ZrPtS2Se2, sheet, +3% uniaxial strain along a shortest lattice vector
functional: MS2
remark: doubtful
ionization potential: 6.07 eV

SiV2MoO10, sheet, +3% uniaxial strain in its plane, at right angles to a shortest lattice vector
functional: LDA
ionization potential: 8.45 eV

MoS2, sheet
functional: PBE
ionization potential: 5.94 eV

S1 Se1 Zr1, 2D form, on the lattice of SnSSe
functional: r2SCAN
remark: doubtful
ionization potential: 6.21 eV

In8Te2Se5S, sheet, +3% uniaxial strain in its plane, at right angles to a shortest lattice vector, other dimensions held
functional: PBE+D3(BJ)
ionization potential: 5.75 eV

S3 Se1 W2, 2D form, -2% biaxial strain in its plane
functional: HSE06
remark: doubtful
ionization potential: 6.08 eV

boron antimonide, 2D form, +3.6% biaxial strain in its plane
functional: PBE
ionization potential: 4.67 eV

Mo1 S4 W1, 2D form
functional: PBEsol
ionization potential: 5.88 eV